Simulation summary

formula; system; method; remark; bond distance of the new Mo-O bond in the final state [Å]
OH-terminated amorphous TiO2 (4.1 OH nm⁻²); reaction Mo(CO)6 → Mo(CO)5* + CO, in-plane cell area 1.46 nm²; r²SCAN+rVV10; one patch of a glass that a learned potential made; 2.28